[HSE06] coherently strained Al0.25Ga0.75N on GaN(0001), N atom (bonded to 4 Ga at 1.86 to 2.01 Å; 3.2 Å from the defect's centre; 6.1 Å into the GaN from the interface at the N face (000-1) of GaN) at an N vacancy (charge +3; 6.2 Å into the GaN from the interface at the N face (000-1) of GaN) in a stack (remark: one small model of the interface; the alloy is an ordered stand-in): q_IAO(N) in the ground state = -0.84 e